Calculated properties

With HISS, we obtain for N_O point defect close to the interface of amorphous HfO2 on amorphous InGa3Zn2O8 (within a-HfO2, 1.1 Å beyond interface 1, first shell of 3 Hf) (remark: one site in one model; shallow levels aren't counted; includes a wider rearrangement of the stack; a more oxidized form may be more stable) an equilibrium charge state for EF = E_VBM of a-InGa3Zn2O8 of 5 e and a thermodynamically stable charge state for EF at the a-InGa3Zn2O8 CBM of -1 e.
With r²SCAN+rVV10//rev-vdW-DF2, we obtain for the reaction CH3CH2OH* → CH3CHOH* + H* on Ru(0001) precovered with 2.9 PF3 per nm² (1.02 nm² cell) (remark: the same calculation in rev-vdW-DF2 missed its lab check on clean surfaces' barriers) an ETS − EIS, with the adsorbed reactant as initial state of 0.74 eV, a reverse Ea relative to isolated adsorbed products of 0.85 eV and a transition-state destabilization relative to the clean surface, both energies referenced to the gas (positive = less stable) of -0.06 eV.
Calculations on the N-Sn pair (N(i)–Sn(Hf)) in monoclinic HfO2 (charge +1, atom: Sn with 7 O at 2.02 to 2.38 Å, part of the defect) with HSE06 ΔSCF on r²SCAN geometries (remark: such values missed their lab check, which had only other elements) yield a ΔEB(Sn 3d) relative to Sn_Hf (q = 0) of 0.45 eV.
Calculations on the reaction O-H* + SiH(NMe2)3 → O-SiH(NMe2)2* + HNMe2 (first ligand exchange) on hydroxylated wurtzite ZnO(10-10), with 3.0 terminal OH, 3.0 bridging OH and 3.0 H2O per nm² (1.34 nm² cell) with r²SCAN+rVV10 yield a qB(reacting H, TS) of 0.56 e, a qB(reacting Si, TS) of 3.13 e and a qB(reacting N, TS) of -1.37 e.
With DFT-r2SCAN, we obtain for an Al dopant on an Y site in cubic Y2O3 (space group Ia-3, cubic) (charge +1, C1 but nearly C2 symmetry, atom: the defect's Al, with 4 O as neighbours) a single-atom spring constant k_max along the stiffest direction with all other atoms clamped of 19.0 eV/Å², an intermediate principal value of the onsite force-constant tensor Φii (all other atoms clamped) of 16.3 eV/Å² and a self-force constant along the softest principal axis with the rest of the lattice frozen of 15.5 eV/Å².
With DFT-PBEsol, we obtain for perovskite BaZrO3 with 2 La substituting for Ba and 1 Ba vacancy per 8 formula units (lowest-energy configuration found, zero stress, space group Pm, pseudocubic axes with a ≤ b ≤ c) (remark: the same calculation in r2SCAN+rVV10 missed its lab check; the cell is polar, so this may be a frozen ferroelectric's response) a soft-mode frequency ωs in the a direction of 48 cm-1, a soft-mode frequency ωs in the b direction of 121 cm-1, a c-axis soft-mode frequency of 218 cm-1, a ratio of the soft-mode dielectric strength to the ionic permittivity along a of 0.32, a fraction of the b-axis ionic permittivity due to the soft mode of 0.13 and a fractional soft-mode contribution to ε_ion along c of 0.19.
Calculations on a Bi dopant on an Al site in cubic ordered Ga0.75Al0.25P (space group P-43m, cubic) (atomically ordered alloy) with DFT-HSE06 (remark: spin-orbit coupling matters here, and is left out) yield a transition level ε(+1/+2) measured from the VBM of 0.67 eV, a transition level ε(+1/+2) measured down from the CBM of 1.62 eV, a transition level ε(0/+1) measured from the VBM of 1.23 eV and a transition level ε(0/+1) measured down from the CBM of 1.06 eV.
Calculations on an O atom (bonded to 3 In and 1 Ga; 3.72 Å from the defect) at an O vacancy (charge +2; the missing O was bonded to 3 In and 1 Ga; nearest metals In at 2.3 Å, Ga at 2.4 Å, In at 2.6 Å, In at 2.8 Å and In at 3.8 Å) in non-crystalline In-Ga oxide of metal composition In:Ga = 1:1 with DFT-r2SCAN (remark: not checked against measurements; a learned potential made the glass; without the cell's charged background, about 0.2 eV higher per unit of positive charge; with the core hole its sign may differ) yield an initial-state O 1s core-level binding energy shift relative to the O average in the defect-free film of 0.36 eV and an initial-state chemical shift of the O 1s XPS binding energy from the same atom's defect-free value of 0.01 eV.
Calculations on the reaction Rh(cod)(Cp)* + O* → Rh(cyclo[CCHCHCHCH])(cod)* + OH* on Rh(100) (cod: 1,5-cyclooctadiene) with harmonic transition-state theory on RPBE//rev-vdW-DF2 yield a lg(kf/s⁻¹) at 200 °C, site-normalised, unit coverages of 3.9, a lg(kf/s⁻¹) at 300 °C, site-normalised, unit coverages of 5.3 and a lg(kf/s⁻¹) at 400 °C, site-normalised, unit coverages of 6.4.
Calculations on aqueous-phase scission of the gallium–oxygen bond in Ga(OH)F(H2O)-OGa(OH)2(H2O) (a molecular model for Ga2O3) by H2O2 (whose oxygen–oxygen bond stays intact) (explicit solvation by 3 further H2O, 1 mol dm⁻³ etchant, mechanism in which the metal first coordinates the new ligand) with ωB97M-V/SMD//B3LYP-D4 (remark: this method missed its lab check; the metal has fewer neighbors than in many solids, so may react far more easily than its film; the metal may hold too few waters; ωB97M-V's barriers on metals are below measured ones; forms with a further bridge, which can be much lower, were left out) yield a gas-phase electronic contribution to ΔG‡ at 25 °C of 45.8 kJ/mol, a continuum solvation contribution to the Gibbs energy of activation at 25 °C of -2.6 kJ/mol, a contribution of the zero-point energy change to the free energy of activation at 25 °C of -4.3 kJ/mol, a thermal enthalpy correction to ΔG‡ (excluding ZPE) at 25 °C of -2.7 kJ/mol and a contribution of the entropy of activation to ΔG‡ at 25 °C (−TΔS‡) of 4.3 kJ/mol.
With DFT-r2SCAN, we obtain for diffusion of the Mo self-interstitial along the (103)[010] symmetric tilt grain boundary in C11b MoSi2 (remark: not checked against measurements) an Em along [010] of 1.58 eV, an Em along [-301] of 3.35 eV, a migration barrier along the easiest direction, referenced to bulk of 0.20 eV and a migration barrier in the easiest direction minus the bulk's, plus the segregation energy of -1.97 eV.
With DFT-HSE06, we obtain for the S-Hf pair (S(O)–Hf(Si)) in low quartz (SiO2) (charge +1, spin 1/2, about C1 symmetry, nucleus: O with 2 Si at 1.60 to 1.62 Å, 3.05 Å from the atom with the most spin, the higher in isotropic coupling's size of 2 such) a ¹⁷O isotropic hyperfine coupling constant of -2.25 MHz, a ¹⁷O dipolar hyperfine coupling T (A∥ = a_iso + 2T) of -2.15 MHz, an oxygen-17 quadrupole coupling constant (QCC) of -5.05 MHz, an asymmetry parameter η of 0.18, a spin-up minus spin-down electron count in the atom's Voronoi cell of 0.012 electrons and a PAW-sphere p spin population of the atom of 0.009 electrons.
With harmonic transition-state theory on optB88-vdW//rev-vdW-DF2, we obtain for the surface reaction MoOCl4_ads → MoCl4_ads + O_ads on Mo(321) with 7.2 × 10¹⁴ cm⁻² of preadsorbed CO (lateral cell area: 1.11 nm²) (remark: the same calculation in rev-vdW-DF2 missed its lab check on clean surfaces' barriers; the saddle has no imaginary mode on a rigid slab; the layer rearranges into a higher form than its reference, and a lower one may exist; any barrier to entering the layer is left out; may be too fast, as any rise to the separated fragments isn't counted; further bonds break past the saddle) a log10 of the probability of reaction per impinging gas molecule at 300 °C, provided the layer does not block it of 0.0.
Calculations on CH2CCH2 adsorbed on η2-CuAl(001) terminated by Al and Cu (axes b < c < a) with RPBE//rev-vdW-DF2 (remark: the same calculation in rev-vdW-DF2 missed its lab check on binding energies) yield a free energy of adsorption with harmonic vibrational contributions at 200 °C and 10 Pa of -0.25 eV, a free energy of adsorption with harmonic vibrational contributions at 300 °C and 10 Pa of 0.02 eV and a free energy of adsorption with harmonic vibrational contributions at 400 °C and 10 Pa of 0.29 eV.
With binary-encounter-Bethe (BEB) theory on G0W0 levels//ωB97X-D3(BJ), we obtain for gaseous As(CF3) (name: (trifluoromethyl)arsenic) (remark: not checked against measurements) a k_ion (Maxwellian electrons, kBT = 2 eV) of 1.7e-16 m³/s, a k_ion (Maxwellian electrons, kBT = 3 eV) of 1.4e-15 m³/s, a k_ion (Maxwellian electrons, kBT = 5 eV) of 9.2e-15 m³/s and a k_ion (Maxwellian electrons, kBT = 10 eV) of 5.1e-14 m³/s.
With DFT-r2SCAN, we obtain for the W adatom on Si/W-terminated C11b WSi2(103) (ideal cut) (remark: not checked against measurements; its lowest form is W on Si's site plus Si adatom; a lower path may exist; may not be converged with the cell's size; this ideal face wouldn't be stable in equilibrium) a Vineyard hopping prefactor ν across [010] of 13 THz and a magnitude of the imaginary frequency at the saddle point, across [010] of 2.2 THz.